Computed values

Compound & Space group & Case & Functional & Remark & Result \\
\hline
CNH$_{2}$(ads) → CNH(ads) + H(ads) on Si-terminated PtSi(011) (axes b < a < c) & - & - & harmonic transition-state theory on r2SCAN+rVV10//rev-vdW-DF2 & the same calculation in rev-vdW-DF2 missed its lab check on barriers & log10 k$_{b}$ (s⁻¹ per site, unit coverages) at 300 °C 3.1 \\
Gd,Ti-codoped m-Hf$_{0.5}$Zr$_{0.5}$O$_{2}$ (P21/c), 12.5% Gd and 6.25% Ti per cation site, compensating V_O on 3.12% of O sites & - & stress-free, one quasi-random Hf13Zr13Gd4Ti2O62 cell & r2SCAN+rVV10 & - & density (ρ) 7.717 g cm⁻³; effective polar phonon frequency 323 1/cm \\
clean ruthenium (0001) surface & - & reaction [C3H8N]* + Hf(NMe2)4 → NMe2* + [C3H8N]Hf(NMe2)3* (Hf(NMe2)4 = tetrakis(dimethylamido)hafnium) at a full inhibitor layer of trimethylamine (bound by NMe3 → C3H8N* + ½ H2; 3.2 per nm²), less one molecule per cell,, 1.57 nm² cell & optB88-vdW//r2SCAN+rVV10 & not checked against measurements; from a constrained structure, not a true saddle & ΔE$_{TS}$ (vs. separated reactants) -0.05 eV; activation energy from the adsorbed state 1.13 eV \\
abstraction SiH(CH$_{3}$)$_{3}$(g) + H(g) → SiH(CH$_{2}$)(CH$_{3}$)$_{2}$(g) + H$_{2}$(g) & - & - & transition-state theory with Eckart tunneling on r2SCAN-D4//ωB97X-D3(BJ) & - & log10(k$_{∞}$/cm³ molecule⁻¹ s⁻¹) at 100 °C -11.7; log10(k$_{∞}$/cm³ molecule⁻¹ s⁻¹) at 200 °C -11.4; log10(k$_{∞}$/cm³ molecule⁻¹ s⁻¹) at 300 °C -11.2; log10(k$_{∞}$/cm³ molecule⁻¹ s⁻¹) at 400 °C -11.1 \\
cleavage of CH$_{2}$NH* into CH$_{2}$* and NH* on IrSi(011) terminated by Si (axis convention b < a < c) & - & - & r2SCAN+rVV10//rev-vdW-DF2 & not checked against measurements & reaction energy E$_{rxn}$, non-interacting separate adsorbates 0.32 eV \\
magnesium and silicon co-doped AlN, rocksalt phase, at 8.33% and 8.33% of the cation sites, respectively & - & stress-free, one quasi-random Al40Mg4Si4N48 cell & PBEsol & the same calculation in r2SCAN+rVV10 missed its lab check & relative energy (wurtzite phase = 0) 199.1 meV per formula unit \\
asymmetric 21.8° grain boundary (1 -5 3)/(1 -17 5) (Σ21) in L12 Al3Sc & - & - & PBEsol & not checked against measurements & GB energy 1.07 J m⁻² \\
two-atom system of uncharged S and Br in free space & - & lowest electronic state found, relative to the separate atoms & scalar-relativistic Hartree-Fock & not checked against measurements & energy relative to the separated atoms at R = 1.8 Å 0.869 eV; energy relative to the separated atoms at R = 2 Å -0.721 eV \\
AlCl* → Al* + Cl* on Mo(111) & - & - & rev-vdW-DF2 & this method missed its lab check & activation barrier relative to the adsorbed reactant 0.11 eV; transition-state level on the energy profile, with the gas-phase reactant as zero -3.42 eV \\
amorphous InGaZnO4 & - & O atom (neighbours Ga at 1.87 Å (which has 4 O), Zn at 2.09 Å (3 O), In at 2.09 Å (6 O); 3.26 Å from the defect) at an O vacancy (charge 0; the missing O was bonded to 2 Ga and 1 Zn; nearest metals Ga at 2.3 Å, Zn at 2.7 Å, Ga at 3.1 Å, Ga at 3.2 Å and Zn at 3.5 Å), 1 eV broadening, energy scale calibrated to ZnO's measured peak & r2SCAN with a full core hole & such values missed their lab check; a learned potential made the glass; includes a lasting rearrangement of the glass & photon energy at which the O K-edge absorption cross section first reaches 0.25 Mb 531.62 eV; spectral centroid E$_{c}$ of the oxygen K-edge absorption in the range 528 to 548 eV 538.29 eV; O K-edge XAS peak position (1st of 2 peaks) 533.8 eV; hν at the 2nd of 2 O K-edge absorption maxima 538.8 eV \\
TiN(100) (clean surface) & - & reaction [C4H9S]* + RuCp2 → C5H5* + [C4H9S]Ru(C5H5) (RuCp2 = bis(cyclopentadienyl)ruthenium) at a full inhibitor layer of butanethiol (bound by BuSH → C4H9S* + ½ H2; 5.6 per nm²), 1.78 nm² cell & rev-vdW-DF2//r2SCAN+rVV10 & not checked against measurements; from a constrained structure, not a true saddle; the reference layer relaxed to a lower form & ΔE$_{TS}$ (vs. separated reactants) 6.81 eV; activation energy from the adsorbed state 7.20 eV \\
Fe_Al at the 180° domain wall parallel to (21$\bar{3}$0) in hexagonal wurtzite AlN & - & an IDB* with a kink every 2½ cells, whose step moves those kinks, charge 0, one defect per 82 Å² of wall & PBEsol on r2SCAN+rVV10 geometries & not checked against measurements & easier-direction activation barrier for a domain-wall step across the defect 0.848 eV; energy barrier for the DW to step through the point defect, hard direction of motion 0.851 eV; overall barrier to wall passage through the defect, lower-barrier direction 1.005 eV; overall activation energy for the domain wall to cross the defect, harder direction 1.031 eV; intrinsic domain-wall motion barrier (no defect) for the same wall area 0.940 eV \\
non-crystalline In–Ga–Zn oxide with [In]:[Ga]:[Zn] = 2:1:2 & - & O atom (bonded to 1 Ga and 2 Zn; to 1 Ga and 3 Zn without the defect; 3.24 Å from the defect) at interstitial H (charge -1; as H on metal; nearest metals Zn at 1.6 Å, In at 2.1 Å, Zn at 2.5 Å, Ga at 2.5 Å and Zn at 3.2 Å) & HSE06 on r2SCAN geometries & such values missed their lab check; a learned potential made the glass; usually not the lowest form at this charge; includes a lasting rearrangement of the glass & ¹⁷O NMR quadrupolar coupling parameter C_Q 4.26 MHz \\
dissociation of adsorbed BC into adsorbed B and C on the Si-terminated (111) surface of NiSi$_{2}$ & - & - & harmonic transition-state theory on rev-vdW-DF2 & this method missed its lab check on barriers; a lower minimum than the products' lies just after the saddle & log10 k$_{b}$ (s⁻¹ per site, unit coverages) at 300 °C 8.3 \\
glassy HfSiO$_{4}$ & - & one H2 molecule, at one cell's bottleneck, in a ring of 2 Hf, 4 Si and 6 O atoms, centred 2.23 Å from the nearest atom of the undisturbed glass, closest contact H to O 2.12 Å & r2SCAN+rVV10 & a learned potential made the glass & distance covered in the barrier-crossing hop 5.4 Å; maximum net host-atom displacement Δr$_{max}$ for the jump 0.1 Å; energy barrier for that single jump from its higher-energy side at coarser settings 0.25 eV; single-hop migration barrier from the deeper site (coarser settings) 0.47 eV \\
bcc W(110) / Ti-terminated C49 TiSi2(010) junction & - & listed from the bottom up, matched at 9:5 surface cells, strained by up to 1.8%, close-packed rows parallel & PBEsol with spin–orbit coupling + Landauer transport & the same calculation in r2SCAN missed its lab check on sharp joins of pure metals; an idealized interface; may not be converged; a lower structure may exist & resistance-area product 10.5 fΩ m²; mean electron reflection probability for incidence from the lower W 90.2 %; averaged electron reflection probability from the overlying TiSi$_{2}$ side 67.3 %; Landauer G/A 0.07486 ×10¹⁵ S/m² \\
fluorinated α-Al$_{2}$O$_{3}$(0001) with 15.3×10¹⁴ F/cm² & - & ligand transfer F* + SiCl2(CH3)2 → Cl* + SiFCl(CH3)2, which hands Cl to a top Al atom (originally bonded to 3 O and 3 F), 1.37 nm² cell & r2SCAN+rVV10 & a surface atom is also pulled from its site; the product has a lower form & zero-point energy correction to the reaction energy, from separated reactants to separated products 0.00 eV \\
Co substituting for Al at the Σ3 (112)[1-10] symmetric tilt grain boundary in CsCl-type RuAl & - & 2.29 solute atoms per nm² & r2SCAN + Landauer transport & this method missed its lab check on pure metals' clean boundaries; what a magnetic solute adds depends strongly on the functional; the functionals differ on the solute's moment; may not be converged & solute-induced increase in specific grain boundary resistance 0.275 fΩ m²; resistance-area product 0.930 fΩ m²; mean probability of electron backscattering at the interface 56.0 %; Landauer G/A 0.6020 ×10¹⁵ S/m² \\
hafnium lead carbide MAX phase & - & (10-10) top surface, current in that plane and perpendicular to [-12-10], single crystal with fully diffuse surfaces & r2SCAN + a Boltzmann size-effect model & not checked against measurements; its bulk resistivity comes from a calculation that missed its lab check & thin-film resistivity at 295 K and 5 nm thickness 88.3 μΩ-cm; thin-film resistivity at 295 K and 10 nm thickness 71.3 μΩ-cm; thin-film resistivity at 295 K and 20 nm thickness 61.7 μΩ-cm \\
single Pb atom on free-standing monolayer 1H-WS$_{2}$ with a single W vacancy & - & where it lands, in a periodic sheet of 80 atoms & r2SCAN+rVV10 & - & absolute HOMO level on the vacuum scale, atom side -5.00 eV; lowest unoccupied level relative to vacuum on the atom side -4.70 eV \\
tricarbonyl(1,3-cyclohexadiene)ruthenium adsorbed on 4H-SiC(0001), with one OH on each top Si atom & - & coverage 1.02 per nm², intact & r2SCAN+rVV10 & not checked against measurements; an idealized termination & adsorption energy E$_{ads}$ (negative = exothermic) -0.62 eV \\
silicon & #227 & K on an interstitial site at the 90° Lomer dislocation, Burgers vector 1/2⟨110⟩, line along ⟨110⟩, glide plane (001), core structure: 5/7 ring, one defect per 15.4 Å of line & r2SCAN & the crystal between the cell's cores is strongly sheared & d$_{min}$(K–X) in bulk, X = any neighboring atom, charge state +1 2.59 Å; Lowdin charge of K, bulk defect in charge state +1 0.85 e \\
glassy Hf$_{2}$Si$_{2}$O$_{5}$N$_{2}$ & - & reaction Si-O + HF → Si-F + H-O of one molecule with one Si-O bond, at one 1.59 Å bond picked as typical, with the attacked Si bonded to 2 O and 2 N, and the leaving O to 1 Si and 1 Hf at an angle of 171° to the bond & r2SCAN+rVV10 & not checked against measurements; a learned potential made the glass; other bonds change too; the search is unsure in glasses with a metal & energy of the pre-reaction complex relative to the gas-phase molecule and the bare glass -0.89 eV \\
gaseous SiF3(NMe3) & - & name: trifluoro(trimethylamine)silicon & ωB97M-V//ωB97X-D3(BJ) & not checked against measurements & adiabatic ionisation energy 4.79 eV \\